LDA (VWN) run on TiMoCo6 [P-6m2], pressurized to 16 GPa finished: average DOS within approximately ±0.2 eV of the Fermi level = 0.873 states/eV per atom
r2SCAN run on zinc monoselenide [P63/mmc] finished: average DOS within approximately ±0.2 eV of the Fermi level = 0.073 states/eV per atom, total energy with respect to the NaCl-type structure = 13.35 meV/atom
HSE06 run on MgTiGa2 [P4/mmm] finished: average DOS within approximately ±0.2 eV of the Fermi level = 0.273 states/eV per atom, average electron speed at the Fermi level = 7.062 10⁵ m/s, modulus of rigidity (Hill average) = 68.89 GPa, VRH Young's modulus = 165.9 GPa, stiffness matrix element C11 = 185.3 GPa, stiffness matrix element C12 = 32.49 GPa
r²SCAN-L run on Sr2HfTiSe6 [P4mm] finished: average DOS within approximately ±0.2 eV of the Fermi level = 0.161 states/eV per atom
r²SCAN+rVV10 run on TiV3C3 [R3m] finished: average DOS within approximately ±0.2 eV of the Fermi level = 0.687 states/eV per atom
optPBE-vdW run on Mg5Pt3 [Cmmm] finished: average DOS within approximately ±0.2 eV of the Fermi level = 0.317 states/eV per atom
HSE06 run on CrRu3 [Pm-3m] finished: average DOS within approximately ±0.2 eV of the Fermi level = 0.668 states/eV per atom
r²SCAN+rVV10 run on ScFe2CoC [P4/mmm] finished: average DOS within approximately ±0.2 eV of the Fermi level = 0.903 states/eV per atom, electron spin polarization in an energy window around EF = -45.03 %, largest local magnetic moment (spin contribution) = 2.281 Bohr magnetons